Calculated properties

RbBi2(SeO3)F5 (P21/c) by DFT-r2SCAN -> distance between the nearest selenium and oxygen atoms 1.70 angstrom, distance between the nearest bismuth and fluorine atoms 2.15 angstrom, distance between the nearest rubidium and fluorine atoms 2.72 angstrom
Sc2ZrRh3Ge3 (Amm2) by DFT-r2SCAN -> distance between the nearest rhodium and germanium atoms 2.52 angstrom, distance between the nearest scandium and germanium atoms 2.77 angstrom, distance between the nearest zirconium and germanium atoms 2.79 angstrom
Ca2AlVO6 (C2/m) by DFT-r2SCAN -> distance between the nearest vanadium and oxygen atoms 1.87 angstrom, distance between the nearest aluminum and oxygen atoms 1.89 angstrom, distance between the nearest calcium and oxygen atoms 2.34 angstrom
La2Co2In (Immm) by DFT-r2SCAN -> closest Co–Co contact distance 2.20 angstrom, distance between the nearest cobalt and indium atoms 2.78 angstrom, distance between the nearest lanthanum and cobalt atoms 3.04 angstrom
Sc2PtZn (Fm-3m) by DFT-r2SCAN -> distance between the nearest scandium and platinum atoms 2.86 angstrom, distance between the nearest scandium and zinc atoms 2.86 angstrom
NiRh2Se2 (Ibam) by DFT-r2SCAN -> distance between the nearest nickel and selenium atoms 2.38 angstrom, distance between the nearest rhodium and selenium atoms 2.39 angstrom
Sc9ZrIn2 (P4/mmm) by DFT-r2SCAN -> closest Sc–Sc contact distance 3.17 angstrom, distance between the nearest scandium and indium atoms 3.20 angstrom, distance between the nearest scandium and zirconium atoms 3.22 angstrom
BaMg5Bi4 (P-3m1) by r2SCAN+rVV10 -> distance between the nearest magnesium and bismuth atoms 2.92 angstrom, distance between the nearest barium and bismuth atoms 3.53 angstrom